Mo₄Al₃ in I4/mmm, Mo-site W (W_{Mo}) (next to 6 Al and 8 Mo), substituted fraction x = 1/20
functional: HSE06
electronic DOS in a window of about ±0.4 eV centered on the Fermi energy: 0.368 states/eV per atom

Ba₄AgGe in C2/c, neutral Ba vacancy defect (v_{Ba}) (site 1 of 2), periodic cell with 24 atoms
functional: HSE06
electronic DOS in a window of about ±0.4 eV centered on the Fermi energy: 0.704 states/eV per atom

FeTeSe in P2/m, Se-site Br (Br_{Se}), substituted fraction x = 1/8
functional: r2SCAN
electronic DOS in a window of about ±0.4 eV centered on the Fermi energy: 0.285 states/eV per atom
spin polarization P close to the Fermi level: 4.42 %
total magnetic moment per cell: 0.999 μ_B
maximum site-projected spin moment: 0.439 μ_B

Zr₆PtGe₂ in P31m
functional: optB86b-vdW
electronic DOS in a window of about ±0.4 eV centered on the Fermi energy: 1.001 states/eV per atom